orthorhombic osmium beryllium silicide (OsBeSi) in Fdd2, temperature: 300 | Boltzmann equation in PET-MAD, on a structure that the potential relaxed and DFT didn't | share of the lattice thermal conductivity that is tunnelling between modes at 300 K by the Boltzmann equation in a learned potential 1.01 % | share of the heat-carrying phonons' scattering that is by four-phonon collisions at 300 K by the Boltzmann equation in a learned potential 3.1 % | free path beyond which half of the heat is carried at 300 K by the Boltzmann equation in a learned potential 67.9 nm | lattice thermal conductivity along a at 300 K by the Boltzmann equation in a learned potential 20.70 W/(m K) | lattice thermal conductivity along b at 300 K by the Boltzmann equation in a learned potential 22.22 W/(m K) | lattice thermal conductivity along c at 300 K by the Boltzmann equation in a learned potential 16.37 W/(m K)